Computed values

ScIn2AlO6 (P-6m2), N substituting for O (next to 3 Al), 1 in 18 by HSE03 => calculated largest eigenvalue gap in the neighborhood of the Fermi level 3.078 eV, calculated highest occupied to lowest unoccupied eigenvalue gap 3.078 eV, total spin moment per cell 1 Bohr magnetons, largest atomic spin magnetic moment 0.648 Bohr magnetons